Simulation summary

CuAgSrBaO4 (Pmmm, #47), [100]–[001] shear strain: +1.2%; PET-MAD-S 1.6 (machine-learned potential); energy relative to the unstrained cell 0.228 meV/atom; shear stress 0.433 GPa